First-principles data

According to HSE06, Ag2CdGeTe3S (P1, #1) (P1 order with 67% unlike pairs) has a computed band gap of 1.1 eV.